Q: What does r2SCAN+rVV10 give for a (110) slab of CdK2GeS4 in I-42m (remark: about 2.5 eV more on a face of like energy)?
A: The semilocal electron affinity is 0.87 eV and the semilocal ionisation energy is 3.86 eV.

Q: What does r2SCAN+rVV10 give for a (101) slab of alpha-silver antimony disulfide in C2/c (remark: about 0.8 eV more on a face of like energy)?
A: The semilocal electron affinity is 3.57 eV and the semilocal ionisation energy is 5.05 eV.

Q: What does r2SCAN+rVV10 give for a (11-20) slab of GaZnAsS in R3m?
A: The semilocal electron affinity is 3.82 eV and the semilocal ionisation energy is 5.33 eV.

Task: estimate the r2SCAN+rVV10 result for a (10-10) slab of wurtzite lithium bromide in P6_3mc.
Answer: semilocal electron affinity 1.87 eV and semilocal ionisation energy 7.46 eV

Q: What does r2SCAN meta-GGA give for a (010) slab of orthorhombic calcium zirconium oxide in Pnma (remark: from the mean of two faces 1.3 eV apart; about 1.2 eV more on a face of like energy)?
A: The semilocal electron affinity is 1.08 eV and the semilocal ionisation energy is 5.66 eV.

Q: What does r2SCAN+rVV10 give for a (100) slab of SnCdCu2Se2S2 in C2?
A: The semilocal electron affinity is 4.82 eV and the semilocal ionisation energy is 4.94 eV.

Task: estimate the r2SCAN+rVV10 result for a (001) slab of Si4TeSe3 in Pmn2_1.
Answer: semilocal electron affinity 4.22 eV and semilocal ionisation energy 4.37 eV

Q: What does r2SCAN+rVV10 give for a (100) slab of ZnCd2S3 in Imm2?
A: The semilocal electron affinity is 4.44 eV and the semilocal ionisation energy is 6.24 eV.

Q: What does r2SCAN+rVV10 give for the (001) surface of smithite (AgAsS2) in C2/c?
A: The semilocal electron affinity is 3.79 eV and the semilocal ionisation energy is 5.47 eV.

Q: What does r2SCAN+rVV10 give for the (110) surface of Zn4B6O12Se in I-43m (remark: a learned potential puts a cut that couldn't be used 0.18 J/m² lower)?
A: The semilocal electron affinity is 2.71 eV and the semilocal ionisation energy is 7.81 eV.

Q: What does r2SCAN meta-GGA give for a (10-10) slab of SrGe4O9 in P321 (remark: a learned potential puts a cut that couldn't be used 0.25 J/m² lower)?
A: The semilocal electron affinity is 4.27 eV and the semilocal ionisation energy is 8.33 eV.

Task: estimate the r2SCAN+rVV10 result for a (11-20) slab of Ta4SrO11 in P6_322 (remark: about 1.1 eV less on a face of like energy).
Answer: semilocal electron affinity 4.06 eV and semilocal ionisation energy 8.13 eV